{"formula": "Lu6WO12", "sg": "R-3", "xc": "r2SCAN", "lattice vibrational free energy at 50 K [meV atom⁻¹]": 61, "lattice vibrational free energy at 100 K [meV atom⁻¹]": 59, "lattice vibrational free energy at 200 K [meV atom⁻¹]": 48, "lattice vibrational free energy at 298 K [meV atom⁻¹]": 29, "lattice vibrational free energy at 600 K [meV atom⁻¹]": -66, "lattice vibrational free energy at 1000 K [meV atom⁻¹]": -248}
{"formula": "Ga2Sr3N4", "sg": "No. 15", "xc": "r2SCAN", "lattice vibrational free energy at 50 K [meV atom⁻¹]": 52, "lattice vibrational free energy at 100 K [meV atom⁻¹]": 50, "lattice vibrational free energy at 200 K [meV atom⁻¹]": 38, "lattice vibrational free energy at 298 K [meV atom⁻¹]": 17, "lattice vibrational free energy at 600 K [meV atom⁻¹]": -87, "lattice vibrational free energy at 1000 K [meV atom⁻¹]": -281}
{"formula": "post-perovskite ZnNaF3", "xc": "r2SCAN", "lattice vibrational free energy at 50 K [meV atom⁻¹]": 45, "lattice vibrational free energy at 100 K [meV atom⁻¹]": 43, "lattice vibrational free energy at 200 K [meV atom⁻¹]": 30, "lattice vibrational free energy at 298 K [meV atom⁻¹]": 8, "lattice vibrational free energy at 600 K [meV atom⁻¹]": -99, "lattice vibrational free energy at 1000 K [meV atom⁻¹]": -300}
{"formula": "Ba3Sr2Si2N6", "sg": "C2/c", "xc": "r2SCAN", "lattice vibrational free energy at 50 K [meV atom⁻¹]": 61, "lattice vibrational free energy at 100 K [meV atom⁻¹]": 58, "lattice vibrational free energy at 200 K [meV atom⁻¹]": 44, "lattice vibrational free energy at 298 K [meV atom⁻¹]": 23, "lattice vibrational free energy at 600 K [meV atom⁻¹]": -80, "lattice vibrational free energy at 1000 K [meV atom⁻¹]": -272}
{"formula": "AgVS2O8", "sg": "No. 12", "xc": "r²SCAN+U", "lattice vibrational free energy at 50 K [meV atom⁻¹]": 89, "lattice vibrational free energy at 100 K [meV atom⁻¹]": 87, "lattice vibrational free energy at 200 K [meV atom⁻¹]": 76, "lattice vibrational free energy at 298 K [meV atom⁻¹]": 59, "lattice vibrational free energy at 600 K [meV atom⁻¹]": -25, "lattice vibrational free energy at 1000 K [meV atom⁻¹]": -187}
{"formula": "Rb2Pd3S4", "sg": "Fddd", "xc": "r2SCAN", "lattice vibrational free energy at 50 K [meV atom⁻¹]": 31, "lattice vibrational free energy at 100 K [meV atom⁻¹]": 26, "lattice vibrational free energy at 200 K [meV atom⁻¹]": 4, "lattice vibrational free energy at 298 K [meV atom⁻¹]": -29, "lattice vibrational free energy at 600 K [meV atom⁻¹]": -171, "lattice vibrational free energy at 1000 K [meV atom⁻¹]": -419}
{"formula": "BaMn(PO4)2", "sg": "C2/m", "xc": "r²SCAN+U", "lattice vibrational free energy at 50 K [meV atom⁻¹]": 90, "lattice vibrational free energy at 100 K [meV atom⁻¹]": 88, "lattice vibrational free energy at 200 K [meV atom⁻¹]": 80, "lattice vibrational free energy at 298 K [meV atom⁻¹]": 66, "lattice vibrational free energy at 600 K [meV atom⁻¹]": -9, "lattice vibrational free energy at 1000 K [meV atom⁻¹]": -160}
{"formula": "NaCN phase III", "xc": "r2SCAN", "lattice vibrational free energy at 50 K [meV atom⁻¹]": 72, "lattice vibrational free energy at 100 K [meV atom⁻¹]": 69, "lattice vibrational free energy at 200 K [meV atom⁻¹]": 53, "lattice vibrational free energy at 298 K [meV atom⁻¹]": 27, "lattice vibrational free energy at 600 K [meV atom⁻¹]": -91, "lattice vibrational free energy at 1000 K [meV atom⁻¹]": -301}